First-principles data

compound	space group	theory	result
Cd5Mg2Te7	R3m	r²SCAN	direction-averaged hole mass m$_{h}$ (harmonic mean) 0.306 m_0
Y2PdPtGa4Al8	I4/mmm	GGA-PBEsol	E$_{form}$ -0.60 eV per atom